We ran DFT-PBEsol on Au2CdSnS3Se in No. 8 (lattice fixed to that of Ag2CdSnS3Se) (remark: doubtful: the gap is so narrow that the bands may be crossed or inverted) and found that its theoretical lowest direct band-gap energy E_dir is 0.228 eV. When chalcopyrite BeSiN2 in I-42d is calculated with GW (G0W0@r²SCAN), the theoretical lowest direct band-gap energy E_dir is 5.363 eV. When NaAgCdGeSe4 in No. 82 (ε_[100] = -0.5%, uniaxial) is calculated with DFT-r2SCAN, the theoretical lowest direct band-gap energy E_dir is 1.301 eV. We ran DFT-r2SCAN on RaSrSeTe in No. 160 (lattice fixed to that of BaSrSeTe) and found that its theoretical lowest direct band-gap energy E_dir is 2.577 eV.